Calculated properties

Task: estimate the HSE06+D3 result for ScSiSe$_{3}$ (R$\bar{3}$, No. 148) (+4.5% biaxial strain in the (0001) plane).
Answer: lattice strain perpendicular to the (0001) planes -2.505 %

Q: What does M06-2X give for β-tungsten silicide (+1% uniaxial strain along [0001])?
A: The optical absorption threshold at 10 per micron is 3.513 eV, the reflectance at 589 nm is 37.69 %, the refractive index at 589 nm is 4.181, the optical extinction coefficient at a wavelength of 589 nm is 0.000, the refractive index at 193 nm is 4.149 and the optical extinction coefficient at a wavelength of 193 nm is 2.430.
Experimentally, unstrained WSi2 (C11b, I4/mmm) has a refractive index of 3.793 (single crystal, at 400 nm, in the basal plane, reflectivity and ellipsometry).

Q: What does LDA give for cubic Mn3Ga (Fm-3m)?
A: The orbital moment of the most magnetic element is 0.027 μ_B.

Task: estimate the HSE06 result for NbCo$_{2}$ (P6$_{3}$/mmc, No. 194) (-1.5% uniaxial strain along [0001]).
Answer: magnetic moment 1.58 Bohr magnetons per atom

Q: What does r2SCAN+rVV10 give for In$_{4}$Al$_{2}$N$_{5}$P (P3m1, No. 156)?
A: The electronic DOS in a window of about ±0.4 eV centered on the Fermi energy is 0.074 states/eV per atom.

Task: estimate the r2SCAN+SOC result for CdS (R3m).
Answer: electron band mass 0.16 m_e
In the lab, CdS (phase not stated) shows an electron mass of 0.2 m_e (isotropic).

Task: estimate the LDA result for Ru$_{2}$NiSn (P4/mmm, No. 123).
Answer: electronic DOS in a window of about ±0.2 eV centered on the Fermi energy 0.699 states/eV per atom, mean carrier speed at the Fermi energy 3.537 10⁵ m/s, VRH shear modulus G 110.8 GPa, Hill-averaged Young's modulus 289.6 GPa, elastic constant C$_{11}$ 441.8 GPa and elastic constant C$_{12}$ 89.11 GPa

Q: What does HSE06 give for Al3Cu7 (Cm)?
A: The theoretical bandgap is 0.00 eV.